DFT results

monoclinic PdNiSn2 in No. 11
functional: PBE
first-shell ⟨d⟩ at the Sn site: 2.767 Å

SnTiO3 in Amm2, on the lattice of GeTiO3
functional: r2SCAN
remark: doubtful
first-shell ⟨d⟩ at the Sn site: 2.195 Å

Sn2CGe in Cm
functional: PBE
first-shell ⟨d⟩ at the Sn site: 2.281 Å